Calculated properties

Zn$_{3}$(AsO$_{4}$)$_{2}$ (trizinc diarsenate) in P2$_{1}$/c, (010) face, half a plane of Zn termination above O, from the bulk band edges by DFT (r2SCAN) => electron affinity 4.38 eV
cesium holmium cadmium telluride (CsHoCdTe$_{3}$) in Cmcm, antisite Cd on the Ho sublattice ($\mathrm{Cd_{Ho}}$) by r2SCAN+rVV10 with HSE06 band edges (remark: further charges may be stable) => ZPL of the conduction-band-to-defect transition (initial charge state 0) 1.77 eV, Franck–Condon relaxation energy on electron trapping by the 0 charge state 0.69 eV, average vibrational quantum for electron capture by a centre of charge 0 11 meV, lower bound on the HR factor for electron capture at charge 0 60.8, classical activation energy for non-radiative electron capture by a centre of charge 0 0.42 eV, emission peak energy for radiative electron capture in charge state 0 1.08 eV